Task: estimate the LDA result for NiAs-type CrSb [P63/mmc] (no spin).
Answer: N(E) within ~0.4 eV of E_F 1.307 states/eV per atom

Q: What does PET-OMAD-S (machine-learned potential) give for orthorhombic ordered Ge0.5Si0.5O2 [Cmmm] (biaxial ε_∥ = +0.8%, (001) plane)?
A: The cell volume per atom is 8.7 Å3/atom.

Q: What does PBE give for orthorhombic VNCl [Cmmm] (pressurized to 2 GPa)?
A: The cell volume per atom is 13.6 Å3/atom.

Q: What does LDA give for a sheet of Bi5SbTe9 (-1% biaxial strain in its plane)?
A: The CBM depth below vacuum is 4.51 eV.